Relaxed structures from a DFT study of the etch step (*NH)2(*O)SiF + HF(g) → (*NH)(*O)SiF2 + *NH2 (HF breaking the Si-N back bond, with a neighbouring group of the surface as the proton's relay) on amorphous Si2N2O with 1.7 NH2, 3.4 OH and 3.4 NH per nm²

They can include metastable forms and reference structures, such as a clean host or a free molecule. Learned potentials proposed many of the starting structures, and made any amorphous part.

A slab (F2H24N38O17Si35), relaxed in r2SCAN+rVV10 with the first 43 atoms held:
116
Lattice="10.922 0 0 0.0679 10.7905 0 0 0 25" pbc="T T F"
H 0.708 9.594 6
H 10.115 7.177 6.79
N 0.896 10.101 6.853
H 7.609 5.787 6.981
H 4.85 7.588 7.139
H 3.106 3.447 7.18
H 0.412 4.178 7.151
H 6.426 8.573 7.28
H 3.903 5.499 7.486
H 7.761 3.693 7.649
O 9.733 1.228 7.785
H 4.053 0.94 7.923
N 7.094 8.241 7.956
Si 10.594 10.637 7.956
N 2.712 3.195 8.079
Si 4.576 6.609 8.206
Si 7.427 6.565 8.23
Si 10.137 7.73 8.165
N 9.49 9.339 8.226
N 7.232 0.273 8.261
Si 1.631 9.395 8.302
H 3.095 9.39 8.338
N 7.762 3.069 8.437
Si 1.142 3.917 8.402
H 6.286 0.528 8.525
Si 8.35 1.501 8.583
N 0.922 7.84 8.628
Si 3.59 1.934 8.909
Si 7.85 9.495 8.861
N 6.018 6.035 9.082
N 8.939 6.819 9.06
N 0.775 10.541 9.269
N 3.588 7.161 9.469
O 0.424 2.97 9.571
N 1.164 5.246 9.554
Si 1.85 6.815 9.665
O 4.874 2.335 9.835
O 2.588 1.441 10.069
Si 8.107 3.356 10.133
N 8.503 1.684 10.305
N 9.365 4.446 10.44
Si 9.002 6.091 10.548
Si 0.161 4.258 10.594
Si 1.455 0.442 10.61
N 7.654 9.662 10.611
Si 6.164 5.468 10.729
N 6.688 3.83 10.954
Si 3.833 7.174 11.186
Si 7.771 0.54 11.261
Si 5.563 2.574 11.287
O 10.337 6.605 11.292
N 2.102 7.254 11.347
O 2.448 10.034 11.269
N 7.524 6.308 11.392
O 4.797 5.891 11.497
N 0.428 1.039 11.889
N 6.273 1.122 11.978
O 4.391 8.366 12.14
Si 1.804 8.779 12.065
N 0.134 9.105 12.078
O 4.577 3.385 12.27
N 0.412 4.019 12.326
Si 7.964 9.205 12.314
N 8.8 10.724 12.539
Si 10.425 7.636 12.556
Si 10.469 10.611 12.695
Si 0.82 2.416 12.875
Si 8.004 6.407 13.037
N 8.825 7.91 12.974
N 2.445 2.236 13.314
Si 5.921 0.17 13.439
N 6.631 9.33 13.4
Si 3.676 3.371 13.586
Si 10.735 5.071 13.717
N 0.365 6.738 13.709
N 2.312 8.673 13.714
Si 3.985 8.972 13.655
N 4.312 10.677 13.728
N 8.979 5.155 13.772
O 3.202 4.816 14.136
O 10.901 2.143 14.276
N 6.861 6.453 14.29
O 10.73 10.468 14.317
Si 3.247 1.122 14.384
O 6.611 0.961 14.724
Si 6.449 8.102 14.693
N 4.398 2.402 14.811
O 6.841 3.684 14.85
Si 1.372 7.682 14.776
Si 7.695 5.076 15.01
N 4.781 8.221 14.955
N 0.619 4.555 15.148
Si 0.34 0.874 15.252
Si 6.017 2.365 15.297
Si 2.23 5.035 15.443
H 4.256 7.481 15.414
N 2.037 0.649 15.479
H 0.323 3.688 15.567
H 10.791 9.1 15.555
N 2.357 6.689 15.783
O 0.518 8.48 15.913
O 7.407 8.476 15.97
H 7.603 9.41 16.085
H 2.312 10.738 16.18
N 8.043 5.298 16.641
O 10.584 0.923 16.696
F 2.764 4.203 16.685
H 2.166 6.913 16.754
H 9.801 1.465 16.922
H 8.39 6.203 16.926
N 6.246 2.27 17.043
H 8.461 4.54 17.166
H 7.61 2.358 17.292
F 8.651 2.51 17.432
H 5.867 1.426 17.46
H 5.828 3.06 17.529

A slab (FH23N38O17Si35), relaxed in r2SCAN+rVV10 with the first 43 atoms held:
114
Lattice="10.922 0 0 0.0679 10.7905 0 0 0 25" pbc="T T F"
H 0.708 9.594 6
H 10.115 7.177 6.79
N 0.896 10.101 6.853
H 7.609 5.787 6.981
H 4.85 7.588 7.139
H 3.106 3.447 7.18
H 0.412 4.178 7.151
H 6.426 8.573 7.28
H 3.903 5.499 7.486
H 7.761 3.693 7.649
O 9.733 1.228 7.785
H 4.053 0.94 7.923
N 7.094 8.241 7.956
Si 10.594 10.637 7.956
N 2.712 3.195 8.079
Si 4.576 6.609 8.206
Si 7.427 6.565 8.23
Si 10.137 7.73 8.165
N 9.49 9.339 8.226
N 7.232 0.273 8.261
Si 1.631 9.395 8.302
H 3.095 9.39 8.338
N 7.762 3.069 8.437
Si 1.142 3.917 8.402
H 6.286 0.528 8.525
Si 8.35 1.501 8.583
N 0.922 7.84 8.628
Si 3.59 1.934 8.909
Si 7.85 9.495 8.861
N 6.018 6.035 9.082
N 8.939 6.819 9.06
N 0.775 10.541 9.269
N 3.588 7.161 9.469
O 0.424 2.97 9.571
N 1.164 5.246 9.554
Si 1.85 6.815 9.665
O 4.874 2.335 9.835
O 2.588 1.441 10.069
Si 8.107 3.356 10.133
N 8.503 1.684 10.305
N 9.365 4.446 10.44
Si 9.002 6.091 10.548
Si 0.161 4.258 10.594
Si 1.459 0.439 10.608
N 7.651 9.661 10.609
Si 6.164 5.467 10.73
N 6.687 3.829 10.954
Si 3.832 7.173 11.186
Si 7.764 0.54 11.259
Si 5.561 2.573 11.291
O 10.337 6.607 11.291
N 2.101 7.253 11.347
O 2.451 10.031 11.265
N 7.525 6.309 11.393
O 4.798 5.892 11.498
N 0.438 1.039 11.891
N 6.266 1.118 11.978
O 4.384 8.368 12.14
Si 1.807 8.779 12.065
N 0.136 9.108 12.078
O 4.577 3.382 12.278
N 0.422 4.02 12.323
Si 7.959 9.206 12.313
N 8.797 10.725 12.535
Si 10.425 7.639 12.553
Si 10.465 10.614 12.685
Si 0.84 2.42 12.87
Si 8.009 6.41 13.037
N 8.826 7.915 12.973
N 2.455 2.239 13.342
Si 5.916 0.171 13.447
N 6.624 9.325 13.396
Si 3.704 3.362 13.614
Si 10.739 5.071 13.711
N 0.364 6.739 13.707
N 2.308 8.676 13.717
Si 3.983 8.971 13.658
N 4.304 10.673 13.744
N 8.983 5.153 13.764
O 3.225 4.809 14.158
O 10.904 2.146 14.262
N 6.872 6.452 14.294
O 10.713 10.472 14.316
Si 3.257 1.127 14.415
O 6.616 0.942 14.726
Si 6.446 8.096 14.69
N 4.419 2.385 14.833
O 6.822 3.675 14.808
Si 1.37 7.68 14.774
Si 7.685 5.047 14.986
N 4.777 8.209 14.951
N 0.624 4.555 15.142
Si 0.342 0.878 15.229
Si 6.05 2.345 15.359
Si 2.235 5.033 15.448
H 4.253 7.467 15.409
N 2.023 0.662 15.51
H 0.346 3.67 15.536
H 10.772 9.083 15.532
N 2.351 6.69 15.785
O 0.507 8.482 15.906
O 7.397 8.487 15.968
H 7.461 9.432 16.135
H 2.289 10.726 16.19
N 8.052 5.228 16.623
H 9.561 1.036 16.653
O 10.522 0.999 16.664
F 2.743 4.208 16.703
H 2.162 6.914 16.756
H 8.503 6.078 16.929
N 6.389 2.26 17.032
H 8.338 4.431 17.171
H 6.054 1.449 17.534
H 6.189 3.087 17.578
